crystal & symmetry & functional & total magnetic moment per atom [μ_B/atom] & expt. \\
\hline
Cr5FeRh6 & Immm & DFT-r2SCAN & 0.00 & - \\
MnFe$_3$(PO$_4$)$_4$ & Pm & r2SCAN+U & 0.00 & - \\
BaAsTeO$_6$ & P312 & DFT-r2SCAN & 0.08 & - \\
Zr$_3$CoNiPdAl$_3$ & P$\bar{6}$ & DFT-r2SCAN & 0.00 & - \\
Nb$_5$VSn$_2$ intermetallic & P$\bar{4}$m2 & DFT-r2SCAN & 0.00 & - \\
iridium vanadium oxide IrVO$_5$ & C2/c & DFT-r2SCAN & 0.00 & - \\
Li$_6$CoFe(CO$_3$)$_2$(PO$_4$)$_2$ & Pm & r2SCAN+U & 0.00 & - \\
K3Pb2Cl8 & P-1 & r2SCAN+rVV10 & 0.00 & - \\
potassium silver plutonium sulfide K$_3$AgPu$_2$S$_6$ & C2/m & r2SCAN+rVV10 & 0.67 & - \\
GdCo12B6 & R-3m & DFT-r2SCAN & 0.13 & saturation moment per atom 0.0716 μB (4 K, at 2 T) \\
sodium thallium chromium oxide Na$_3$Tl$_3$CrO$_8$ & R$\bar{3}$m & DFT-r2SCAN & 0.00 & - \\
gadolinium platinum silicide GdPtSi & I4$_1$md & DFT-r2SCAN & 0.00 & - \\
GdAu$_2$ intermetallic & I4/mmm & DFT-r2SCAN & 0.00 & - \\
Hf$_2$ZrFe$_3$ intermetallic & P4/mmm & DFT-r2SCAN & 0.00 & - \\
BaZnAm2S5 & I4/mcm & DFT-r2SCAN & 1.33 & - \\
thorium chromium carbide Th$_2$Cr$_2$C$_3$ & C2/m & DFT-r2SCAN & 0.00 & - \\
Ti3Rh2Cu & P4/mmm & DFT-r2SCAN & 0.00 & - \\
NbFeNiAl intermetallic & F$\bar{4}$3m & DFT-r2SCAN & 0.50 & - \\
Fe$_2$Pd$_5$Au$_2$ intermetallic & C2/m & DFT-r2SCAN & 0.89 & - \\
PuO(OH) & P21/m & DFT-r2SCAN & 0.00 & - \\
Y4RuIr3 & P4/mmm & DFT-r2SCAN & 0.00 & - \\
CuSO$_4$ & P$\bar{1}$ & r2SCAN+U & 0.00 & - \\
FePd$_4$Zn intermetallic & P4/mmm & DFT-r2SCAN & 0.00 & - \\
Cs$_4$CuGe$_2$O$_7$ & P$\bar{1}$ & r2SCAN+U & 0.00 & - \\